Simulation summary

With r2SCAN+rVV10 on r2SCAN geometries, we obtain for one impact of a neutral 50 eV Ar atom on bare Cu(111) (incident at 30° from the normal, on a line that passes 0.44 Å from Cu at the top and 1.77 Å from Cu at the top, slab at 0 K, at the moment of the greatest force on the projectile) (remark: not checked against measurements; one trajectory, not a mean) a potential energy (relative to the slab at rest and the projectile far away) of 27.40 eV.